Calculated properties

monoclinic ZrO₂ [#14], vacancy–F defect pair (V_O–F_O), charge 0, spin 1/2, on the O site with 4 Zr at a mean 2.21 Å and the O site with 3 Zr at a mean 2.09 Å, about C1 symmetry, nucleus: Zr with 6 O at 2.04 to 2.31 Å, 3.33 Å from the atom with the most spin
functional: PBEsol on HSE06 geometries
remark: hardly checked against measurements for such a metal; much of the isotropic part may be the PAW potential's error; the isotropic part is numerically unsure by about 3 MHz; the orbital term is left out, and may be large; the isotropic part lacks core polarization
a_iso(⁹¹Zr): 4.14 MHz

HfZrO₄ [#7], O vacancy, polar orthorhombic phase, Hf and Zr in alternate (001) planes, charge +1, spin 1/2, on the O site with 1 Hf and 2 Zr at a mean 2.11 Å, about C1 symmetry, nucleus: Zr with 6 O at 2.01 to 2.25 Å, 3.94 Å from the atom with the most spin
functional: HSE
remark: the isotropic part is numerically unsure by about 3 MHz; the isotropic part lacks core polarization
a_iso(⁹¹Zr): -28.2 MHz